Computed values

LAK on r2SCAN geometries run on a-In-Ga-O (cation ratio In:Ga = 3:1), In atom (bonded to 6 O at 2.03 to 2.52 Å), defect-free, quenched sample 8 (remark: such values missed their lab check, which had only other elements; a learned potential made the glass) finished: ¹¹⁵In C_Q = -371 MHz
HSE06 on r2SCAN geometries run on a-In-Zn-O (cation ratio In:Zn = 5:1), In atom (neighbours O at 2.08, 2.23, 2.24, 2.28 and 2.38 Å; H at 1.76 Å; nearest metal In at 3.06 Å; 1.76 Å from the defect) at interstitial H (charge -1; as H on metal; nearest metals In at 1.8 Å, In at 1.9 Å, In at 2.1 Å, Zn at 3.1 Å and In at 3.4 Å) (remark: such values missed their lab check, which had only other elements; a learned potential made the glass; the structure isn't a minimum in HSE06; usually not the lowest form at this charge) finished: ¹¹⁵In C_Q = -344 MHz, quadrupole asymmetry parameter η = 0.28
LAK on r2SCAN geometries run on a-In-Ga-O (cation ratio In:Ga = 2:1), In atom (bonded to 5 O; 2.63 Å from the defect) at interstitial H (charge -1; as a hydroxyl; nearest metals In at 2.6 Å, In at 2.6 Å, In at 2.8 Å, In at 2.9 Å and In at 3.3 Å) (remark: such values missed their lab check, which had only other elements; a learned potential made the glass; metals trap two of the electrons, and in HSE06 such forms are almost never as stable as charge +1) finished: ¹¹⁵In C_Q = 336 MHz
HSE06 on r2SCAN geometries run on amorphous multicomponent oxide with In, Ga and Zn cations in a mole ratio of 3:2:1, In atom (bonded to 5 O; 3.82 Å from the defect) at an O vacancy holding one H (charge +1; as H on metal; the missing O was bonded to 2 In and 1 Ga; nearest metals Ga at 1.8 Å, In at 2.2 Å, In at 2.3 Å, In at 3.6 Å and Ga at 3.7 Å) (remark: such values missed their lab check, which had only other elements; a learned potential made the glass) finished: ¹¹⁵In C_Q = 270 MHz
r2SCAN run on amorphous form of In2O3, In atom (neighbours O at 2.10, 2.19, 2.20 and 2.39 Å; H at 1.75 Å; nearest metal In at 3.41 Å; 1.75 Å from the defect) at an O vacancy with one H 2.8 Å away (charge -1; as H on metal; the missing O was bonded to 4 In; the metals nearest to the vacant site are In at 1.8 Å, In at 2.1 Å, In at 2.1 Å, In at 2.6 Å and In at 3.7 Å) (remark: such values missed their lab check, which had only other elements; a learned potential made the glass; it may ionize in a larger cell; metals trap two of the electrons, and in HSE06 such forms are almost never as stable as charge +1; the sign means little, as η is near 1) finished: ¹¹⁵In C_Q = -442 MHz, quadrupole asymmetry parameter η = 0.92
LAK on r2SCAN geometries run on a-In-Zn-O (cation ratio In:Zn = 2:1), In atom (bonded to 5 O; 3.25 Å from the defect) at an O vacancy (charge +2; the missing O was bonded to 3 In and 1 Zn; nearest metals In at 2.3 Å, In at 2.3 Å, In at 2.6 Å, Zn at 2.7 Å and In at 3.3 Å) (remark: such values missed their lab check, which had only other elements; a learned potential made the glass; includes a lasting rearrangement of the glass) finished: ¹¹⁵In C_Q = 175 MHz
HSE06 on r2SCAN geometries run on amorphous In-Ga-Zn oxide (In:Ga:Zn = 2:1:2), In atom (bonded to 4 O; 3.77 Å from the defect) at an O vacancy with one H 2.2 Å away (charge -1; as H on metal; the missing O was bonded to 1 In and 3 Zn; the metals nearest to the vacant site are Zn at 1.5 Å, In at 1.9 Å, Zn at 2.4 Å, Zn at 2.5 Å and Zn at 3.7 Å) (remark: such values missed their lab check, which had only other elements; a learned potential made the glass; metals trap two of the electrons, and in HSE06 such forms are almost never as stable as charge +1) finished: ¹¹⁵In C_Q = -261 MHz
LAK on r2SCAN geometries run on amorphous In-Ga-Zn oxide (In:Ga:Zn = 2:3:1), In atom (bonded to 5 O at 2.05 to 2.23 Å), defect-free, quenched sample 3 (remark: such values missed their lab check, which had only other elements; a learned potential made the glass) finished: ¹¹⁵In C_Q = 174 MHz
r2SCAN with semicore states run on a-In-Ga-O (cation ratio In:Ga = 1:1), In atom (bonded to 5 O at 2.03 to 2.29 Å), defect-free, quenched sample 5 (remark: such values missed their lab check, which had only other elements; a learned potential made the glass) finished: ¹¹⁵In C_Q = 211 MHz
r2SCAN run on amorphous multicomponent oxide with In, Ga and Zn cations in a mole ratio of 4:1:1, In atom (with a share of the trapped electrons; neighbours O at 2.12 and 2.16 Å; H at 1.82 Å; nearest metal In at 2.86 Å; 1.44 Å from the defect) at an O vacancy holding one H (charge -1; as H on metal; the missing O was bonded to 3 In; nearest metals In at 1.4 Å, In at 2.2 Å, In at 2.6 Å, In at 3.6 Å and Ga at 3.8 Å) (remark: such values missed their lab check, which had only other elements; a learned potential made the glass; metals trap two of the electrons, and in HSE06 such forms are almost never as stable as charge +1; includes a lasting rearrangement of the glass) finished: ¹¹⁵In C_Q = -304 MHz, quadrupole asymmetry parameter η = 0.70
r2SCAN run on amorphous In-Ga-Zn oxide (In:Ga:Zn = 10:1:1), In atom (bonded to 5 O; 3.51 Å from the defect) at an O vacancy with one H 2.7 Å away (charge -1; as H on metal; the missing O was bonded to 3 In; the metals nearest to the vacant site are Ga at 1.6 Å, In at 2.1 Å, In at 2.1 Å, In at 2.2 Å and In at 3.9 Å) (remark: such values missed their lab check, which had only other elements; a learned potential made the glass; it may ionize in a larger cell; metals trap two of the electrons, and in HSE06 such forms are almost never as stable as charge +1) finished: ¹¹⁵In C_Q = 187 MHz, quadrupole asymmetry parameter η = 0.79
r2SCAN run on a-In-Zn-O (cation ratio In:Zn = 1:1), In atom (bonded to 5 O; 3.79 Å from the defect) at interstitial H (charge -1; as H on metal; nearest metals Zn at 1.6 Å, In at 2.0 Å, Zn at 2.4 Å, Zn at 2.7 Å and Zn at 3.1 Å) (remark: such values missed their lab check, which had only other elements; a learned potential made the glass; usually not the lowest form at this charge; includes a lasting rearrangement of the glass) finished: ¹¹⁵In C_Q = 177 MHz, quadrupole asymmetry parameter η = 0.43